trigonal ordered Sc0.25Al0.75N in P3m1, (11-20) slab, t_film = 4.8 Å / DFT-HSE06 / theoretical band gap: 2.96 eV
scheelite-type HfGeO4, (001) slab, t_film = 5.3 Å / HSE06@PBE / theoretical band gap: 4.95 eV